Computed values

tetragonal K3Ni2Cl7 [I4/mmm]; hybrid DFT (HSE06); size of the largest magnetic moment inside any nickel atomic sphere 1.66 Bohr magnetons
rhombohedral Ca2NiZn [R3m]; r2SCAN+rVV10; imaginary dielectric function ε2 (interband only) at 0.5 eV 77; imaginary dielectric function ε2 (interband only) at 0.75 eV 23; imaginary dielectric function ε2 (interband only) at 1 eV 12; imaginary dielectric function ε2 (interband only) at 1.25 eV 16; imaginary dielectric function ε2 (interband only) at 1.5 eV 13; imaginary dielectric function ε2 (interband only) at 2 eV 9.8